With PBEsol, we obtain for InAlGa2P3As (space group Pm) a direction-averaged hole mass mh (harmonic mean) of 0.218 mₑ, a Hill shear modulus of 41.73 GPa, an E_VRH of 105.8 GPa, a mixing energy relative to InGa3P3As and InAl3P3As in the Pm structure of -0.582 meV/atom, a Poisson's ratio from the Hill-averaged bulk and shear moduli of 0.268 and a hardness (Vickers, empirical estimate) of 6.301 GPa.

Calculations on SrMn2F6 (space group P-31m) with optB88-vdW (remark: doubtful) yield a direction-averaged hole mass mh (harmonic mean) of 5.491 mₑ.

Calculations on CsRb3Ca2H8 (space group Amm2) with AK13 yield a direction-averaged hole mass mh (harmonic mean) of 3.289 mₑ.

With r2SCAN+SOC, we obtain for In2AlAs2Sb (space group I-4m2) a direction-averaged hole mass mh (harmonic mean) of 0.068 mₑ.

Calculations on a two-dimensional (2D) nanosheet of GaAlS3 (space group Cmc21) (1L) with TASK yield a direction-averaged hole mass mh (harmonic mean) of 2.266 mₑ.

With vdW-DF2, we obtain for Sb2Ga2O4SeS (space group I4mm) a direction-averaged hole mass mh (harmonic mean) of 0.651 mₑ.

With BEEF-vdW, we obtain for Zn4CdS4Se (space group I-4) a direction-averaged hole mass mh (harmonic mean) of 0.345 mₑ.

Calculations on Y3CuO6 (space group P-1) with PBEsol+U (remark: doubtful) yield a direction-averaged hole mass mh (harmonic mean) of 1.268 mₑ.

Calculations on Hf2PtSe4S2 (space group Cm) with rev-vdW-DF2 yield a direction-averaged hole mass mh (harmonic mean) of 0.491 mₑ, a Hill shear modulus of 20.50 GPa, an E_VRH of 51.35 GPa, a maximum phonon frequency at Γ (simulation cell) of 312.1 1/cm and a Poisson's ratio from the Hill-averaged bulk and shear moduli of 0.253.

With r2SCAN, we obtain for LaAgS2O8 (space group P-3m1) (remark: doubtful) a direction-averaged hole mass mh (harmonic mean) of 4.561 mₑ.

With TASK, we obtain for Ba4LiCu2AgAs4 (space group Cm) a direction-averaged hole mass mh (harmonic mean) of 0.456 mₑ.

With GAM, we obtain for H3CdSI3 (space group P1) (remark: doubtful) a direction-averaged hole mass mh (harmonic mean) of 1.000 mₑ.

Calculations on ordered Bi2Te0.5Se2.5 (space group Cm) with r2SCAN+rVV10 yield a direction-averaged hole mass mh (harmonic mean) of 0.336 mₑ.

Calculations on CaMgNbN3 (space group C2) with HSE06 yield a direction-averaged hole mass mh (harmonic mean) of 0.586 mₑ.

With r2SCAN+D3(BJ)-ATM+SOC, we obtain for ordered Ba0.5Ca1.5Ge (space group Pmc21) a direction-averaged hole mass mh (harmonic mean) of 0.382 mₑ.

Calculations on Cu2CdGeSeS3 (space group Cm) with PBEsol (remark: doubtful: the gap is so narrow that the bands may be inverted) yield a direction-averaged hole mass mh (harmonic mean) of 0.575 mₑ.

With AM05, we obtain for LaInZnTe3 (space group P21/m) a direction-averaged hole mass mh (harmonic mean) of 0.479 mₑ.

Calculations on MgZnHg2STe3 (space group Pm) with HSE06 yield a direction-averaged hole mass mh (harmonic mean) of 0.245 mₑ and a mixing energy relative to MgZn3STe3 and MgHg3STe3 in the Pm structure of 0.013 meV/atom.

Calculations on Li6NCl3 (space group P-3m1) with PBEsol yield a direction-averaged hole mass mh (harmonic mean) of 1.143 mₑ, a Hill shear modulus of 27.98 GPa, an E_VRH of 67.79 GPa, an elastic modulus C11 of 83.25 GPa and an elastic modulus C12 of 23.51 GPa.

With PBEsol, we obtain for Rb2HgGeSe4 (space group I-42m) a direction-averaged hole mass mh (harmonic mean) of 0.627 mₑ, a Hill shear modulus of 9.92 GPa, an E_VRH of 25.83 GPa, an elastic modulus C11 of 36.59 GPa and an elastic modulus C12 of 12.40 GPa.

Calculations on MgZn3STe3 (space group Pm) with HSE06 yield a direction-averaged hole mass mh (harmonic mean) of 0.301 mₑ.

Calculations on CsRbNa2Zn2S4 (space group C2) with PBEsol yield a direction-averaged hole mass mh (harmonic mean) of 0.785 mₑ and a mixing energy relative to CsNaZnS2 and RbNaZnS2 in the C2/c structure of 2.177 meV/atom.

With PBEsol, we obtain for magnesium diazide (space group Fddd) (remark: doubtful: it relaxed to a cell whose proportions differ from the given one's by over 8%) a direction-averaged hole mass mh (harmonic mean) of 3.639 mₑ, a Hill shear modulus of 6.50 GPa, an E_VRH of 16.12 GPa, a maximum phonon frequency at Γ (simulation cell) of 2330 1/cm, a Poisson's ratio from the Hill-averaged bulk and shear moduli of 0.239 and a longitudinal wave speed cL in a polycrystal of 3.605 km/s.

Calculations on SnCd3Se4 (space group I-42m) with HLE16 yield a direction-averaged hole mass mh (harmonic mean) of 1.169 mₑ.

Calculations on CaMgP2Se6 (space group R3) with r2SCAN+D3(BJ) yield a direction-averaged hole mass mh (harmonic mean) of 1.176 mₑ.

Calculations on SnBiSbTe4 (space group P2/m) with r2SCAN+rVV10 yield a direction-averaged hole mass mh (harmonic mean) of 0.132 mₑ.

With r2SCAN+D3(BJ), we obtain for a two-dimensional (2D) nanosheet of discandium trisulfide (space group P-3m1) (1L) (remark: doubtful) a direction-averaged hole mass mh (harmonic mean) of 0.373 mₑ.

With PBEsol, we obtain for BeZnS2 (space group Pmn21) (remark: doubtful) a direction-averaged hole mass mh (harmonic mean) of 0.710 mₑ.

Calculations on RbTlIn2I3Cl (space group Pm) with mBEEF (remark: doubtful) yield a direction-averaged hole mass mh (harmonic mean) of 0.569 mₑ.

With r2SCAN, we obtain for Cs3RbTl2Cl10 (space group Pmm2) (remark: doubtful) a direction-averaged hole mass mh (harmonic mean) of 2.146 mₑ.

With MS1, we obtain for Y2CI2 (space group P-3m1) a direction-averaged hole mass mh (harmonic mean) of 0.507 mₑ.

Calculations on Cd4Hf3SnO12 (space group P-1) with PBEsol yield a direction-averaged hole mass mh (harmonic mean) of 4.210 mₑ and a mixing energy relative to CdSnO3 and CdHfO3 in the Pnma structure of -2.653 meV/atom.